| Compound | Space group | Functional | Remark | E_form [eV per atom] |
|---|---|---|---|---|
| Sc4PSb3 | Cmmm | mBEEF | - | -1.13 |
| NbTi3CN3 | P3m1 | r2SCAN+D3(BJ)-ATM | - | -1.27 |
| MnSnF6 | R-3 | DFT (LDA) | not the ground state; doubtful: it includes the strain energy of another functional's geometry | -2.54 |
| SnGeO4 | P-42_1m | DFT-r2SCAN | - | -1.80 |
| LiGaF4 | Cmmm | DFT-r2SCAN | - | -3.02 |
| PdAu2Sn4 | R-3m | BEEF-vdW | - | -0.19 |
| TiMo2NbC2 | Pm | MACE-MPA-0 (machine-learned potential) | - | -0.41 |
| AuTaF6 | P4_2/mcm | mBEEF | - | -2.63 |
| AgGeP | R3m | DFT-HSE06 | - | -0.02 |
| CdZnTe2 | Pmm2 | MACE-MPA-0 (machine-learned potential) | - | -0.48 |
| NbRu2Pt | P4/mmm | PET-OMat-S (machine-learned potential) | - | -0.37 |
| LaY2In3 | P4/mmm | rMS-RPBEl | doubtful: it includes the strain energy of another functional's geometry | -0.58 |